Computed values

Within RPA@r2SCAN, Os2YGeP (I4mm) is found to have a formation energy per atom of -0.63 eV atom⁻¹.
Within optPBE-vdW, Ga2CaSb (P4/mmm) is found to have a formation energy per atom of -0.42 eV atom⁻¹.